At the HSE06+BSE level, lead zirconium oxide (Pb₂Zr₃O₈) (C2/m, #12) shows a refractive index n at 589 nm with electron-hole interaction of 2.297.

At the G0W0+BSE level, zinc gallium aluminum oxide (ZnGaAlO₄) (Imma, #74) shows a refractive index n at 589 nm with electron-hole interaction of 1.879.

At the HSE06+BSE level, strontium lead hafnium oxide (SrPbHf₂O₆) (Cm, #8) shows a refractive index n at 589 nm with electron-hole interaction of 2.247.

According to HSE06+BSE, barium calcium yttrium oxide (BaCaY₄O₈) (F4̄3m, #216) has a refractive index n at 589 nm with electron-hole interaction of 2.008.

In experiments on ZnGa2O4 (Fd-3m), the refractive index is 1.948 (spinel, single crystal, at 600 nm, ellipsometry). At the HSE06+BSE level, spinel zinc gallium oxide shows a refractive index n at 589 nm with electron-hole interaction of 1.969.

At the HSE06+BSE level, MgGaAlS₃Te (P1, #1) shows a refractive index n at 589 nm with electron-hole interaction of 2.632.

At the HSE06+BSE level, ZrGe₃O₈ (P2, #3) shows a refractive index n at 589 nm with electron-hole interaction of 2.128.

According to G0W0+BSE, lanthanum aluminum tin oxide (La₃Al₅SnO₁₄) (P321, #150) has a refractive index n at 589 nm with electron-hole interaction of 1.862.

At the HSE06+BSE level, GaSF (P3m1) shows a refractive index n at 589 nm with electron-hole interaction of 2.217.

At the HSE06+BSE level, BaY₂O₄ (barium yttrium oxide) (Fd3̄m, #227) shows a refractive index n at 589 nm with electron-hole interaction of 2.030.

According to HSE06+BSE, Ga₂BN₃ (Amm2, #38) has a refractive index n at 589 nm with electron-hole interaction of 2.342.

Measurements on Ba2SiO4 (Pnma) find a refractive index of 1.81 (at 589 nm, least principal value). At the HSE06+BSE level, Ba₂SiO₄ (dibarium silicate) (P2₁/m, #11) shows a refractive index n at 589 nm with electron-hole interaction of 1.857.